When V<sub>As</sub><sup>0</sup> in monoclinic Ca<sub>2</sub>Mg<sub>4</sub>AsN<sub>3</sub> (space group Cm) (50-atom supercell, referenced to the pure elements) is calculated with PBE+D3(BJ) (remark: doubtful: it includes the strain energy of another functional's geometry), the E<sub>f</sub> is 2.61 eV.